At the r2SCAN level, In3O3N (space group R-3m) shows a mean on site force constant (In) of 248 N/m, a mean on site force constant (O) of 163 N/m and a mean on site force constant (N) of 262 N/m.